Calculated properties

triclinic WV₇Ca₁₂O₃₂ [P1]
functional: r²SCAN
volume per atom: 12.8 A^3/atom